Computed values

Task: estimate the GGA-PBE result for PtNi3Si4 [Pm] (+3% uniaxial strain along [010]).
Answer: density of states within about 0.2 eV of the Fermi level 0.284 states/eV per atom, energy relative to the unstrained cell 4.442 meV/atom and uniaxial stress, positive in tension 3.860 GPa

Q: What does r2SCAN meta-GGA give for Ag1 As2 [No. 58]?
A: The density of states within about 0.2 eV of the Fermi level is 0.245 states/eV per atom.

Q: What does GGA-PBE give for HfZrSiGe [Pmm2] (on the lattice of HfTiSiGe)?
A: The density of states within about 0.2 eV of the Fermi level is 0.389 states/eV per atom.

Task: estimate the GGA-PBE result for Pb1 S6 Ti2 Zr1 [No. 123] (remark: doubtful).
Answer: density of states within about 0.2 eV of the Fermi level 0.603 states/eV per atom